First-principles data

r2SCAN gives an O atom (bonded to 1 In, 2 Ga and 1 Zn at 1.86 to 2.22 Å) in am-InGaZnO4 (defect-free, quenched sample 3) (remark: such values missed their lab check; a learned potential made the glass) a NQCC C_Q for ¹⁷O of 1.82 MHz and an asymmetry η_Q of the quadrupole coupling tensor of 0.59.